Calculated properties

formula; space group; theory; permittivity at 633 nm (ε1); permittivity at 633 nm (ε2)
NbCoB3; Cmcm; DFT (r2SCAN); 0.96; 26